DFT results

DFT-LDA gives rhombohedral LiRuBi2O6 (R3) (remark: not the ground state; doubtful) a formation energy of -1.6 eV per atom. r2SCAN meta-GGA predicts that orthorhombic NbTa2Ru3 (Cmmm) (remark: doubtful: the cell and its end members may not have kept one structure) has a NbTa5–NbRu5 mixing energy (Cmmm endmembers as reference) of -215.2 meV per atom. PBEsol0 gives monoclinic ordered Cs1.5Na0.5AuAs0.5P0.5 (Pm) a calculated energy gap of 1.5 eV. DFT (PBEsol) gives B4PAsSb2 (Pmm2) a K0 of 126 GPa.